ScHf$_5$N$_5$ (space group C2/m); isotropic Eliashberg theory in r2SCAN; superconducting temperature by isotropic Eliashberg theory in r2SCAN 2.0 K
MnRuGe (space group C2/m); r2SCAN+DMFT at 600 K with a fixed double counting; resistivity's change with a tenth of the assumed scattering rate 7 %; paramagnet's power factor at 600 K by DMFT 0.1 μW/(cm K²); electrons' thermal conductivity at 600 K by DMFT 10.04 W/(m K)
(102)-oriented MgTiIn$_2$ surface (space group P4/mmm); r2SCAN+rVV10; work function 4.0 eV
Co5Ga6 (space group Immm); Meep, on r2SCAN; contrast of the mask's dense lines 94.0 %; mask's difference in best focus between two pitches 5.9 nm
YMg$_4$Pd (space group Pmma); DFT-r2SCAN; volume 22 Å³/atom
Pt3Se4 (space group C2/m); r2SCAN+D4; bulk modulus 56 GPa
PbBi$_2$Se$_4$ (space group R$\bar{3}$m); r2SCAN's bands fitted to HSE06's (with spin-orbit coupling); band gap of the bands used, in HSE06 with spin-orbit coupling 0.06 eV
CuAu-ordered GaAlAs2 (space group P-4m2); DFT-r2SCAN; net magnetic moment 0.0 μB/atom
KAg2SbS4 (space group I-42m); DFT-HSE06 (remark: relaxed again to a c axis 8% longer than its try's); highest vibration at Γ, without the longitudinal shift, in HSE06 383 cm⁻¹; strength of the strongest infrared line in HSE06 448 km/mol per formula unit; strength per volume of all the infrared lines in HSE06 7.45 km/mol per Å³; share of the strongest infrared line in the strength of all, in HSE06 29 %
Sr2ScGaO5 (space group Ima2); DFT-HSE06; calculated least direct gap 4.53 eV
CaGa$_4$O$_7$ (space group C2/c); r2SCAN0; calculated band gap 5.7 eV
PtSn$_4$ (space group Ccce); r2SCAN+rVV10; shear modulus 38 GPa; Young's modulus 97 GPa